[the relaxation of a second structure type (r2SCAN+rVV10)] zinc-blende LiF (F-43m): E_g (DFT, rock-salt phase) = 10.38 eV
[the relaxation of a second structure type (r2SCAN+rVV10)] InAs: E_g (DFT, rock-salt phase) = 0.00 eV